Calculations on thorium nitride fluoride in F-43m with r2SCAN meta-GGA yield a K_0 of 171 GPa.
Calculations on HgCdS2 (mercury cadmium sulfide) in P3m1 with r²SCAN+rVV10 yield a volume per atom of 25.3 Å3/atom.
Calculations on bromine(I) chloride in P-1 with r²SCAN+rVV10 yield a density of 3.13 g/cc, a decomposition energy (negative if stable) of 97 meV atom⁻¹ and a cohesive energy of 1.43 eV/atom.
Calculations on CaCdB2O5 in P1 with r2SCAN meta-GGA yield a magnetic moment per atom of 0.00 μB per atom.
With r²SCAN+rVV10, we obtain for Cs3Co2Fe2O8 (cesium cobalt iron oxide) in P-4 a magnetic moment per atom of 0.07 μB per atom.
Calculations on EuB2O3F2 in Pmn21 with r2SCAN meta-GGA yield an E_f of -3.06 eV/atom.
Calculations on P4N3Cl11 in P1 with r2SCAN meta-GGA yield a density of 1.83 g/cc, a decomposition energy (negative if stable) of 23 meV atom⁻¹ and a cohesive energy of 3.06 eV/atom.
Calculations on K3BP2 in C2/c with HSE06 hybrid DFT yield a theoretical minimum direct band gap of 2.62 eV.